monoclinic ZrO2 [P21/c], vacancy of O next to a vacancy of O, charge +1, spin 1/2, on the O site with 4 Zr at a mean 2.21 Å and the O site with 3 Zr at a mean 2.09 Å, about C1 symmetry, nucleus: Zr with 6 O at 2.05 to 2.18 Å, 4.14 Å from the atom with the most spin by HSE06 (remark: hardly checked against measurements for such a metal; much of the isotropic part may be the PAW potential's error; the isotropic part is numerically unsure by about 3 MHz; the orbital term is left out, and may be large; the isotropic part lacks core polarization) => ⁹¹Zr Fermi contact term A_iso -51.8 MHz
ZrHfO4 [#7], hafnium–oxygen divacancy (V_Hf–V_O), polar orthorhombic phase, Hf and Zr in alternate (001) planes, charge -1, spin 1/2, on the O site with 2 Hf and 1 Zr at a mean 2.11 Å, about C1 symmetry, nucleus: Zr with 7 O at 2.10 to 2.25 Å, 2.1 Å from the atom with the most spin by HSE06 (remark: this charge is never the stable one; the isotropic part is numerically unsure by about 3 MHz; the isotropic part lacks core polarization) => ⁹¹Zr Fermi contact term A_iso 10.5 MHz